According to r2SCAN+rVV10//rev-vdW-DF2, CH3C(CH)OH* → CH3C(C)OH* + H* on Rh(111) (remark: the same calculation in rev-vdW-DF2 missed its lab check; the slab's lower magnetic state isn't used) has an activation barrier relative to the adsorbed reactant of 0.20 eV.

According to ωB97M-V/C-PCM//B3LYP-D4, the aqueous cleavage of the Sn-O bond of Sn(OH)3-OSn(OH)3 (a cluster model of SnO2) by HO2⁻ (keeping its O-O bond) (3 further explicit waters, etchant at 1 mol/L, a path on which the metal first binds the new group) (remark: this method missed its lab check; the change with temperature is unreliable; the metal has fewer neighbors than in many solids, so may react far more easily than its film; the metal may hold too few waters; ωB97M-V's barriers on metals are below measured ones; forms with a further bridge, which can be much lower, were left out) has a log10 of the Eyring rate constant per bond (s⁻¹) at 80 °C and 1 M etchant of 6.7.